DFT results

r2SCAN run on tetragonal V5ZnAl4 [P4/mmm] finished: largest spin moment within a sphere = 1.66 μB
r²SCAN+U run on monoclinic RbAcCuO3 [C2/m] finished: largest spin moment within a sphere = 0.53 μB
r²SCAN+U run on Na3LiCrSbO6 [C2] finished: largest spin moment within a sphere = 2.47 μB
r2SCAN run on Hf5MoFe4 [P4/mmm] finished: largest spin moment within a sphere = 1.40 μB
r2SCAN run on rhombohedral Nb2VFe3 [R-3m] finished: largest spin moment within a sphere = 2.37 μB
r2SCAN run on monoclinic Zr5Co4 [C2/m] finished: largest spin moment within a sphere = 0.52 μB
r2SCAN run on Fe2PdP [Cmcm] finished: largest spin moment within a sphere = 2.58 μB, best other order less best altermagnet = -23 meV per magnetic atom
r²SCAN+U run on trigonal NiSnTeO6 [P-31c] finished: largest spin moment within a sphere = 1.69 μB
r2SCAN run on rhombohedral Ni2Cu3 [R-3m] finished: largest spin moment within a sphere = 0.71 μB
r2SCAN run on Gd2ReO5 [P4/n] finished: largest spin moment within a sphere = 6.85 μB, best other order less best altermagnet = -0.3 meV per magnetic atom
r2SCAN run on monoclinic Sr2Fe2Si2C [C2/m] finished: largest spin moment within a sphere = 1.26 μB
r²SCAN+U+rVV10 run on monoclinic RbPbFeBr5 [C2/c] finished: largest spin moment within a sphere = 3.56 μB